Simulation summary

| formula | symmetry | functional | remark | calculated band gap Eg [eV] |
|---|---|---|---|---|
| DySCl | Pmmn, #59 | HSE06 | 4f levels left out | 3.81 |